{"compound": "CdKSb", "space_group": "P4/nmm", "method": "r2SCAN meta-GGA", "remark": "doubtful: the k-mesh, or the interpolation on it, may be too coarse", "lowest ω_opt(Γ) (< 0 if imaginary) [cm⁻¹]": 34.50}